First-principles data

rev-vdW-DF2//r²SCAN+rVV10 run on bare (100) face of TiN, reaction Ru(acac)2(CO)2 → C12H13O6Ru* + H* (by C-H scission, with the H going to the surface's N; Ru(acac)2(CO)2 = bis(acetylacetonato)dicarbonylruthenium) at a full inhibitor layer of bis(dimethylamino)dimethylsilane (bound by SiMe2(NMe2)2 → SiC4H12N* + C2H6N*; 1.1 per nm²), less one molecule per cell,, surface cell area 1.78 nm² (remark: not checked against measurements) finished: energy of the transition state with respect to the separated reactants = -2.35 eV, surface reaction barrier starting from the adsorbed state = 1.13 eV, TS energy on the inhibited surface relative to that on the uninhibited surface, each at its best site = -0.82 eV, E(adsorbed products) − E(separated reactants) = -2.55 eV
RPBE//r²SCAN+rVV10 run on bare (111) face of copper, reaction C4H7O2* + H2O → nPrCOOH + OH* at a full inhibitor layer of butanoic acid (bound by nPrCOOH → C4H7O2* + ½ H2; 6.1 per nm²), surface cell area 1.48 nm² (remark: r2SCAN+rVV10 missed its lab check on layers' densities and losses; a higher saddle may lie on the way; a lower path may exist) finished: energy of the transition state with respect to the separated reactants = 0.99 eV
r²SCAN+rVV10 run on bare Ru(0001), reaction HfCp2Me2 → C12H15Hf* + H* (by C-H scission; HfCp2Me2 = bis(cyclopentadienyl)dimethylhafnium) at a full inhibitor layer of butanethiol (bound by BuSH → C4H9S* + ½ H2; 5.7 per nm²), less one molecule per cell,, 1.57 nm² cell (remark: not checked against measurements; an unconfirmed saddle; the inhibitors move aside, over an unknown barrier) finished: energy of the transition state with respect to the separated reactants = 1.12 eV, surface reaction barrier starting from the adsorbed state = 1.77 eV, TS energy on the inhibited surface relative to that on the uninhibited surface, each at its best site = 2.50 eV
optB88-vdW//r²SCAN+rVV10 run on OH-terminated amorphous HfO2 (6.7 OH nm⁻²), reaction O-H* + ZrCp(NMe2)3 → O-Zr(C5H5)(NMe2)2* + HNMe2 (ZrCp(NMe2)3 = (cyclopentadienyl)tris(dimethylamido)zirconium) at a full inhibitor layer of aniline (bound by aniline + OH* → C6H6N* + H2O; 4.2 per nm²), surface cell area 1.19 nm² (remark: not checked against measurements; a surface atom is drawn up, over an unknown barrier; from a constrained structure, not a true saddle; one patch of a glass that a learned potential made) finished: energy of the transition state with respect to the separated reactants = 0.91 eV, surface reaction barrier starting from the adsorbed state = 1.86 eV
rev-vdW-DF2//r²SCAN+rVV10 run on bare W(110), reaction Hf(NMe2)4 → C8H23HfN4* + H* (by C-H scission; Hf(NMe2)4 = tetrakis(dimethylamido)hafnium) at a full inhibitor layer of imidazole (bound by imidazole → C3H3N2* + ½ H2; 6.1 per nm²), less one molecule per cell,, 1.48 nm² cell (remark: not checked against measurements; the inhibitors move aside, over an unknown barrier) finished: energy of the transition state with respect to the separated reactants = 0.96 eV, surface reaction barrier starting from the adsorbed state = 1.98 eV, TS energy on the inhibited surface relative to that on the uninhibited surface, each at its best site = 4.00 eV
ωB97M-V//r²SCAN+rVV10 run on OH-terminated amorphous SiO2 (4.1 OH nm⁻²), reaction [C6H5O3P]H* + MoO2Cl2 → [C6H5O3P]MoO2Cl* + HCl at a full inhibitor layer of phenylphosphonic acid (bound by PhPO3H2 + OH* → PC6H6O3* + H2O; 3.4 per nm²), less one molecule per cell,, surface cell area 1.45 nm² (remark: not checked against measurements; one patch of a glass that a learned potential made; the slab has a lower form) finished: energy of the transition state with respect to the separated reactants = -0.41 eV, surface reaction barrier starting from the adsorbed state = 1.07 eV